First-principles data

magnesium nickel oxide (Mg7NiO8) [P4/mmm, #123], (201) facet; r2SCAN+U; γ_surf: 1.49 J/m^2
HgTe [P3221]; HSE06+D3; theoretical bandgap: 0.84 eV [expt.: HgTe (phase not stated): band gap 0.0 eV (zero-gap material)]
MnGeI4 [C2/m, #12]; r2SCAN+rVV10; shear modulus: 11 GPa; E: 27 GPa
Ga2GeO5 [Pnma]; r2SCAN meta-GGA; magnetic moment: 0.00 μ_B/atom
cesium iridium oxide (CsIr2O6) [Fd-3m, #227]; DFT (PBEsol); shear modulus: 78 GPa; E: 196 GPa
CdSiN2 [Pmc21, #26]; HSE06 hybrid DFT; magnetic moment: 0.00 μ_B/atom
BeSiSb2 [I-42d, #122]; HSE06 hybrid DFT; theoretical min. direct gap: 1.33 eV; theoretical band gap including spin-orbit coupling: 0.73 eV
barium vanadium tungsten oxide (Ba7VW8O32) [P1, #1]; r2SCAN meta-GGA; B0: 58 GPa
orthorhombic CaTiO3 [Pnma, #62]; r2SCAN+rVV10; formation energy: -3.51 eV atom⁻¹ [expt.: formation enthalpy -1660.6 kJ/mol (298 K)]
NaGaO2 [R-3m], (10-14) surface; r2SCAN+rVV10; γ_surf: 0.90 J/m^2
pyrite-type PtN2, Ti atom occupying a Pt lattice site (Ti_Pt); the study of a defect (r2SCAN, against HSE06's band edges); formation energy of the defect with the Fermi level at mid-gap, under growth conditions that favour it: 1.88 eV
hafnium niobium carbide (HfNb3C4) [Pm-3m, #221], F interstitial (F_i); r2SCAN meta-GGA (remark: with one C atom pushed out of its site); partial atomic volume of a single added F atom: 14.6 Å3
wurtzite GaN [P63mc, #186], Cr atom occupying a Ga lattice site (Cr_Ga); the study of a defect (r2SCAN, against HSE06's band edges); formation energy of the defect with the Fermi level at mid-gap, under growth conditions that favour it: 0.95 eV
SbAs3Te6 [P21/m, #11], C interstitial (C_i); r2SCAN+rVV10, against HSE06's band edges; depth of the donor charge transition level from the CBM: 0.43 eV; distance of the deepest charge transition level from the closer band edge: 0.24 eV
ordered GaSe0.5S0.5 [P-3m1, #164]; vdW-DF3-opt2; exfoliation energy (E_exf): 17.1 meV/Å^2; ionisation energy of a free-standing layer: 6.256 eV; areal magnetization of an isolated monolayer: 0 μB per nm²; theoretical ΔE (lowest direct gap − fundamental gap, free-standing 1L): 0.07 eV; theoretical bandgap difference ΔEg (isolated layer minus bulk crystal): 1.09 eV
hafnium palladium phosphide (HfPd7P2) [I4/mmm, #139], (001) facet; r2SCAN meta-GGA; γ_surf: 0.98 J/m^2
ordered AgAlSe1.5S0.5 [C2, #5]; HSE06 with spin-orbit coupling where it matters, at 300 K; HSE06 hole DOS mass: 1.60 mₑ
SmBiO4 [C2/c]; r2SCAN+rVV10; ρ_calc: 8.54 g cm⁻³; E_hull (compound itself excluded from the hull): -17 meV per atom
titanium indium carbide (Ti4InC2) [Cmcm, #63]; r2SCAN meta-GGA; shear modulus: 104 GPa; E: 257 GPa
hafnium germanide (HfGe) [Pnma, #62], (210) facet; DFT (PBEsol); γ_surf: 1.33 J/m^2
iron oxide (Fe11O12) [P-1, #2]; two-component LDA; bulk positron lifetime: 167 ps
Fe4AlSi3 [P4/mmm]; DFT (PBEsol); formation energy: -0.60 eV atom⁻¹
emplectite BiCuS2; the study of doping limits (r2SCAN+rVV10, against HSE06's band edges); p-type pinning energy relative to the VBM: 0.07 eV; n-type Fermi-level limit below EC: 0.31 eV; higher of the two doping limits, each measured into the gap from its band edge: 0.31 eV
B-Nb2O5 [C2/c]; HSE06 hybrid DFT; theoretical min. direct gap: 4.22 eV; theoretical band gap including spin-orbit coupling: 4.07 eV [expt.: Nb2O5 (orthorhombic, Pbam): band gap 3.5 eV; Nb2O5 (phase not stated): band gap 3.4 eV (n-type)]
intermetallic Ta6Zn7 [R-3m, #166], (10-14) facet; r2SCAN meta-GGA; work function: 4.19 eV
AgIn31P32 [P-43m]; r2SCAN+rVV10; V/N: 25.4 Å³/atom
orthorhombic CrVO4 [Cmcm, #63]; r2SCAN+rVV10; maximum magnetic moment on an individual atom: 2.33 μB; magnetisation μ0M: 0.00 T; ferromagnetic stabilization energy relative to the lowest competing magnetic order: -19 meV per magnetic atom [expt.: ordered moment 2.1 μB (CrVO4 type, for Cr, neutron diffraction)]
barium copper selenide (BaCu3Se3) [Pm-3n, #223]; r2SCAN+rVV10; Wulff shape elongation: 1; flatness of the crystal's equilibrium form: 1; surface energy weighted by Wulff facet area fractions: 0.495 J/m^2; 5 nm particle formation energy: -0.712 eV atom⁻¹; equilibrium morphology sphericity: 0.94
LiCdBO3 [P-1], (001) surface; band alignment in G0W0 (on r2SCAN's bands); quasiparticle ionisation energy (IE) from G_0W_0: 7.77 eV; G0W0 electron affinity of the most stable surface: 2.59 eV
Y6TcBi2 [P-62m]; r2SCAN meta-GGA; theoretical bandgap: 0.00 eV
nickel manganese oxide (Ni2Mn3O8) [C2/m, #12]; HSE06 hybrid DFT; theoretical min. direct gap: 3.27 eV; ρ_calc: 5.29 g cm⁻³; E_hull (compound itself excluded from the hull): 19 meV per atom
sodium barium oxide (NaBa2O) [Cmme, #67]; r2SCAN meta-GGA; B0: 10 GPa